Calculated properties

the reaction Mo(CH2CHCHCH2)3* → Mo(CH2CHCHCH2)2(CH2CHCCH2)* + H* on Mo(110) precovered with 11.4 O per nm², 1.75 nm² cell
functional: harmonic transition-state theory on r2SCAN+rVV10//rev-vdW-DF2
remark: the same calculation in rev-vdW-DF2 missed its lab check on clean surfaces' barriers; the layer has a lower arrangement that the search missed; the barrier may be far too high, as the path may not begin at the reactant's lowest pose; the layer rearranges into a higher form than its reference, and a lower one may exist; any barrier to entering the layer is left out; may be too fast, as any rise to the separated fragments isn't counted
decadic logarithm of the reactive sticking coefficient at 300 °C in the absence of blocking by the layer: 0.0

the reaction HCl* → Cl* + H* on Si-terminated NbSi2(10-12) precovered with 9.1 Cl per nm², 1.53 nm² cell
functional: harmonic transition-state theory on r2SCAN+rVV10//rev-vdW-DF2
remark: the same calculation in rev-vdW-DF2 missed its lab check on clean surfaces' barriers; the layer has a lower arrangement that the search missed; the surface itself rearranges; counts from the reactant's rearranged layer; the search may have missed a lower arrangement of the layer; may include a further rebuilding of the surface
decadic logarithm of the reactive sticking coefficient at 300 °C in the absence of blocking by the layer: -9.0

reaction Ru(PhEt)(chd)* → Ru(chd)* + PhEt* on Ru(10-15) precovered with 5.9 O per nm², 1.69 nm² cell, PhEt: ethylbenzene, chd: 1,3-cyclohexadiene
functional: harmonic transition-state theory on rev-vdW-DF2
remark: this method missed its lab check on clean surfaces' barriers; the layer rearranges into a higher form than its reference, and a lower one may exist; the search may have missed a lower arrangement of the layer; may be too fast, as any rise to the separated fragments isn't counted
decadic logarithm of the reactive sticking coefficient at 300 °C in the absence of blocking by the layer: 0.0

reaction Rh(EtCp)(cod)* → Rh(cyclo[CH2CH2CHCHCH2CHCHCH])(EtCp)* + H* on Rh(111) precovered with 10.2 H per nm², 1.57 nm² cell, cod: 1,5-cyclooctadiene
functional: harmonic transition-state theory on r2SCAN+rVV10//rev-vdW-DF2
remark: the same calculation in rev-vdW-DF2 missed its lab check on clean surfaces' barriers; any barrier to entering the layer is left out; the slab's lower magnetic state isn't used; may be too fast, as any rise to the separated fragments isn't counted
decadic logarithm of the reactive sticking coefficient at 300 °C in the absence of blocking by the layer: 0.0

loss of CO from adsorbed Co(CH2CHCH2)(CO)3, giving Co(CH2CHCH2)(CO)2* and CO*, on Si-terminated CoSi2(111) already carrying 2.7 N(CH3)2 per nm², cell cross-section 1.49 nm^2
functional: harmonic transition-state theory on RPBE//rev-vdW-DF2
remark: the path may rise further; any barrier to entering the layer is left out; only an estimate, as no saddle converged; may be too fast, as any rise to the separated fragments isn't counted
decadic logarithm of the reactive sticking coefficient at 300 °C in the absence of blocking by the layer: -20.3

reaction Ir(C2H4)2(acac)* → Ir(C2H4)(acac)* + C2H4* on Ir(111) precovered with 5.0 C2H5 per nm², 1.61 nm² cell, acac: acetylacetonate
functional: harmonic transition-state theory on optB88-vdW//rev-vdW-DF2
remark: the same calculation in rev-vdW-DF2 missed its lab check on clean surfaces' barriers; any barrier to entering the layer is left out; DFT didn't follow the whole path; may be too fast, as any rise to the separated fragments isn't counted
decadic logarithm of the reactive sticking coefficient at 300 °C in the absence of blocking by the layer: -12.9

reaction Ni(CH2CHCH2)(Cp)* → Ni(CH2CHCH)(Cp)* + H* on Ni/Si-terminated NiSi(111) precovered with 2.6 H per nm², cell cross-section 1.16 nm^2
functional: harmonic transition-state theory on RPBE//rev-vdW-DF2
remark: the surface itself rearranges; the layer rearranges into a higher form than its reference, and a lower one may exist; may be too fast, as any rise to the separated fragments isn't counted
decadic logarithm of the reactive sticking coefficient at 300 °C in the absence of blocking by the layer: -18.4

the reaction Si3H8* → SiH3SiHSiH3* + H* on Mo/Si-terminated tetragonal MoSi2(110)
functional: harmonic transition-state theory on optB88-vdW//rev-vdW-DF2
remark: the same calculation in rev-vdW-DF2 missed its lab check on barriers; it probably has a faster way to split
log₁₀ of the surface reaction probability per collision from the gas phase at 300 °C: 0.0

reaction Al(CH3)2Cl* → Al(CH3)Cl* + CH3* on Al-terminated γ-TiAl(110) precovered with 8.8 CH3 per nm², cell cross-section 1.37 nm^2
functional: harmonic transition-state theory on rev-vdW-DF2
remark: this method missed its lab check on clean surfaces' barriers; the layer has a lower arrangement that the search missed; the barrier may be too high, as the path starts above the reactants' lowest state; the saddle has no imaginary mode on a rigid slab; the surface itself rearranges; counts from the reactant's rearranged layer; the top may be too high, as its layer is in a higher form than the reactant's; the search may have missed a lower arrangement of the layer; may include a further rebuilding of the surface; the layer is metastable; any barrier to entering the layer is left out; DFT didn't follow the whole path; may be too fast, as any rise to the separated fragments isn't counted
decadic logarithm of the reactive sticking coefficient at 300 °C in the absence of blocking by the layer: -8.6

elementary step AlH(CH3)2* ⟶ AlH(CH3)* + CH3* on Al3Ta(110) (Al termination) precovered with 8.6 CH3/nm², cell cross-section 1.4 nm^2
functional: harmonic transition-state theory on rev-vdW-DF2
remark: this method missed its lab check on clean surfaces' barriers; the layer has a lower arrangement that the search missed; the surface itself rearranges; the layer rearranges into a higher form than its reference, and a lower one may exist; any barrier to entering the layer is left out; only an estimate, as no saddle converged; may be too fast, as any rise to the separated fragments isn't counted; a reactant or product has no intact minimum
decadic logarithm of the reactive sticking coefficient at 300 °C in the absence of blocking by the layer: -8.5